Sc2RuCo in #123 by PET-OMat-S (machine-learned potential) => elastic constant C44 41.24 GPa, Poisson's ratio (Hill average) 0.323, longitudinal speed of sound in a polycrystal 5.390 km/s, transverse speed of sound in a polycrystal 2.758 km/s, elastic Debye temperature 365.7 K